r²SCAN+rVV10 predicts that the reaction NH2* + H* → NH* + H2(g) (elimination from an adsorbed fragment; the group's H leaves with the other site's H) at two bonded surface atoms (Al-NH2 and N-H) on otherwise uncovered (10-10) surface of AlN (1.23 nm² cell) (remark: not checked against measurements; the initial surface has a lower form; the surface rearranged as it relaxed) has a reaction energy to separated products at the most favourable site found of 3.94 eV.

rev-vdW-DF2 gives the reaction PtF6* → PtF5* + F* on Pt(111) (remark: this method puts whole depositions too far uphill) a reaction energy relative to isolated adsorbed species, without coadsorbate interactions of -0.27 eV.

optB88-vdW//rev-vdW-DF2 predicts that the reaction Al(N(CH3)2)Br* → AlBr* + N(CH3)2* on Al-terminated D023-ZrAl3(110) (remark: this method puts whole depositions too far uphill) has a reaction energy relative to isolated adsorbed species, without coadsorbate interactions of 0.20 eV.

RPBE//rev-vdW-DF2 gives 1,3-CHD* → cyclo[CH2CHCHCHCHCH]* + H* on the Cu(111) surface (chd: 1,3-cyclohexadiene) (remark: not checked against measurements) a reaction energy relative to isolated adsorbed species, without coadsorbate interactions of 0.40 eV.

rev-vdW-DF2//r²SCAN+rVV10 gives the etch step (*Ge)GeH2F → *GeH + GeHF(g) (GeHF leaving) on (111) surface of germanium with every outermost atom terminated by a single hydrogen atom (1.25 nm² cell) (remark: r2SCAN+rVV10 missed its lab check on desorption) a ΔEr (final state: separated products) of 1.52 eV.

RPBE//rev-vdW-DF2 gives the reaction CN* → C* + N* on Si-terminated HfSi(210) (axes b < c < a) (remark: not checked against measurements; the surface itself rearranges) a reaction energy relative to isolated adsorbed species, without coadsorbate interactions of -0.07 eV.

optB88-vdW//rev-vdW-DF2 gives the reaction HCOOH* → CHOH* + O* on Mo(110) precovered with 2.9 (CH3)3CN per nm² (1.75 nm² cell) (remark: not checked against measurements) a reaction energy relative to isolated adsorbed species, without coadsorbate interactions of -1.44 eV.

RPBE//rev-vdW-DF2 gives the dissociation of adsorbed CH3OH into CH3O* and H* on Ir(211) bearing 1.6 hexafluoroacetylacetonate per nm² (1.82 nm² cell, hfac: hexafluoroacetylacetonate) (remark: not checked against measurements) a reaction energy relative to isolated adsorbed species, without coadsorbate interactions of -0.39 eV.

HSE06-D3(BJ)//r²SCAN+rVV10 predicts that the etch step (*O)2(*S)SiF + HF(g) + NH3(g) → (*O)(*S)SiF2 + *OH + NH3(g) (HF breaking the Si-O back bond, with NH3 as the proton's relay; S in place of one of the site's O neighbours) on α-cristobalite SiO2(101) with 4.9 ≡Si-OH per nm² (one OH per surface Si bearing it) (1.63 nm² cell) (remark: not checked against measurements) has an overall reaction energy, separated reactants to separated products of 0.14 eV and a lowest reaction energy found among the sites, separated reactants to separated products of -0.22 eV.

optB88-vdW//rev-vdW-DF2 gives the reaction Ti(cyclo[CCHCHCHCH])(CH3)2(Cp)* → Ti(CH3)2(Cp)* + cyclo[CCHCHCHCH]* on Si/Ti-terminated Ti5Si3(0001) (remark: this method puts whole depositions too far uphill; the program warned about an electronic state; an adsorbate's ring lies on the surface, and has nearly left its metal) a reaction energy relative to isolated adsorbed species, without coadsorbate interactions of -1.62 eV.

optB88-vdW//rev-vdW-DF2 predicts that the elementary step Al(CH3)I2* → Al(CH3)I* + I* on the Al/Cu-terminated θ-CuAl2(101) surface (remark: this method puts whole depositions too far uphill) has a reaction energy relative to isolated adsorbed species, without coadsorbate interactions of -0.12 eV.

optB88-vdW//rev-vdW-DF2 predicts that the reaction SiHI2* → SiI2* + H* on Ru/Si-terminated CsCl-type RuSi(110) precovered with 10.3 Si per nm² (0.97 nm² cell) (remark: not checked against measurements) has a reaction energy relative to isolated adsorbed species, without coadsorbate interactions of -0.63 eV.

ωB97M-V//r²SCAN+rVV10 predicts that the reaction O-H* + O-TiCl3* → (O)2TiCl2* + HCl (later ligand exchange; following O-H* + TiCl4 → O-TiCl3* + HCl; the grafted Ti is bonded to one O and two OH of the surface) on hydroxylated hexagonal La2O3(0001), with 10.0 OH per nm² (1.20 nm² cell) (remark: not checked against measurements) has an energy of reaction to the separated products of 1.54 eV.

HSE06-D3(BJ)//r²SCAN+rVV10 with a ωB97M-V cluster correction gives the reaction Ge2H5* + H* → GeH2* + GeH4(g) (elimination from an adsorbed fragment; the group's GeH3 leaves with the other site's H, and its Ge atom bonds to that site) at the two atoms of one dimer (Ge-Ge2H5 and Ge-H) on otherwise saturated H/Si(001)-(2×1) surface (2.36 nm² cell) (remark: not checked against measurements; other bonds change too) a ΔE_rxn (to separated products) of 1.64 eV, an energy change to the adsorbed products, before desorption of 1.34 eV and a desorption energy E_des of the gaseous product of 0.30 eV.

r²SCAN+rVV10//rev-vdW-DF2 gives the reaction Al(N(CH3)2)2(Cp)* → Al(N(CH3)2)2* + (Cp)* on Al/Cu-terminated η2-CuAl(001) (axes b < c < a) (remark: this method puts whole depositions too far uphill; an adsorbate's ring lies on the surface, and has nearly left its metal) a reaction energy relative to isolated adsorbed species, without coadsorbate interactions of -0.35 eV.

rev-vdW-DF2 gives the reaction Mo(CH3NCH2)(N(CH3)2)* → Mo(N(CH3)2)* + CH3NCH2* on Si-terminated Mo3Si(110) precovered with 14.8 Si per nm² (1.35 nm² cell) (remark: this method puts whole depositions too far uphill; the surface itself rearranges; the layer has a lower arrangement that the search missed) a reaction energy relative to isolated adsorbed species, without coadsorbate interactions of -0.79 eV.

optB88-vdW//rev-vdW-DF2 gives the reaction CH3OH* → CH3O* + H* on Ru(10-15) precovered with 1.2 DMPD per nm² (1.69 nm² cell, dmpd: 2,4-dimethylpentadienyl) (remark: not checked against measurements) a reaction energy relative to isolated adsorbed species, without coadsorbate interactions of -0.79 eV.

HSE06-D3(BJ)//r²SCAN+rVV10 with a ωB97M-V cluster correction predicts that the etch step (*N)2(*NH)Si(OCH3) + HCl(g) → (*N)2(*NH)SiCl + CH3OH(g) (HCl replacing OCH3) on β-Si3N4(0001) slab capped with 6.0 NH2/nm² and 6.0 NH/nm² (1.50 nm² cell) (remark: not checked against measurements) has an overall reaction energy (isolated reactants to isolated products) of 0.06 eV, an E(adsorbed products) − E(separated reactants) of -0.28 eV and a desorption energy of the gas-phase product of 0.35 eV.

ωB97M-V//r²SCAN+rVV10 gives the etch step (*F)(*PF)GaF2 → the surface without it + GaF3(g) (GaF3 leaving; once the site has reacted with 3 F2) on clean GaP(110) surface (1.25 nm² cell) (remark: not checked against measurements; it's only for a move to another site) a ΔE_rxn before desorption of the products of -0.04 eV.

rev-vdW-DF2 gives CH3OH(ads) → CH3O(ads) + H(ads) on Al-terminated NiAl(100) (remark: not checked against measurements) a reaction energy relative to isolated adsorbed species, without coadsorbate interactions of -1.49 eV.

PBE0-D3(BJ) on r²SCAN+rVV10 geometries predicts that the reaction Si-O + H2S → Si-SH + H-O of one molecule with one Si-O bond in amorphous La2Si2O7 (at one 1.65 Å bond picked for a low transition state, with the attacked Si bonded to 4 O, and the leaving O to 1 Si and 2 La at angles of 96° and 108° to the bond) (remark: the same calculation in r2SCAN+rVV10 missed its lab check on reaction energies; a learned potential made the glass; other bonds change too; the search is unsure in glasses with a metal; the molecule falls apart with no barrier; the attacked bond doesn't fully break) has an E(product) − E(empty glass) − E(free molecule) of 0.68 eV.

PBE0-D3(BJ) on r²SCAN+rVV10 geometries gives the reaction Se-Se + CH3OH → Se-OCH3 + H-Se of one molecule with one Se-Se bond in amorphous-phase GeSe2 (at one 2.38 Å bond picked for a low transition state, with the attacked Se bonded to 1 Ge and 1 Se, and the leaving Se to 1 Ge and 1 Se at an angle of 96° to the bond) (remark: the same calculation in r2SCAN+rVV10 missed its lab check on reaction energies; a learned potential made the glass; counted from a lower form of the glass) an E(product) − E(empty glass) − E(free molecule) of 0.99 eV.

rev-vdW-DF2 predicts that H transfer to the surface, SiH2OC(CH3)(CHC(CH3)(O))* → SiHOC(CH3)(CHC(CH3)(O))* + H*, on Rh(100) (remark: not checked against measurements) has a reaction energy relative to isolated adsorbed species, without coadsorbate interactions of -0.97 eV.

optB88-vdW//rev-vdW-DF2 predicts that the ligand-loss step in which adsorbed Mo((CH3)3CN)(N(CH3)2)2 sheds its (CH3)3CN ligand, which stays adsorbed, leaving Mo(N(CH3)2)2*, on Si-terminated Mo5Si3(110) (remark: this method puts whole depositions too far uphill) has a reaction energy relative to isolated adsorbed species, without coadsorbate interactions of -0.84 eV.